DFT results

Na2BSO4F3 (P-1), (001) surface by r2SCAN → surface energy 0.25 J/m²
As4S3 (Pnma), (011) surface by r2SCAN+rVV10 (remark: perhaps lowered by a distortion) → surface energy 0.16 J/m²
LaIrSn (P-62m), (21-31) surface by r2SCAN → surface energy 1.13 J/m²
C14 TiZn2(10-10) surface by r2SCAN → surface energy 1.79 J/m²
Zr2Ge (I4/mcm) by r2SCAN → calculated band gap 0.00 eV
Na3YBr6 (P21/c) by diffusion Monte Carlo on cohesion (with LDA's fixed nodes, against r2SCAN+rVV10) → correction by diffusion Monte Carlo to the cohesive energy 0.00 eV per atom
TiCo6Ge6(0001) surface (P6/mmm) by r2SCAN → work function 5.00 eV
MgCr2Se4 (Fd-3m) by HSE06 → calculated least direct gap 2.16 eV